Calculated properties

Calculations on monoclinic B$_4$N$_2$AsP (Pm) with MACE-MPA-0 (machine-learned potential) (remark: doubtful: the cell and its end members may not have kept one structure) yield an alloy formation enthalpy from the Pmn21 parent compounds B$_2$NP and B$_2$NAs of 2.587 meV per atom.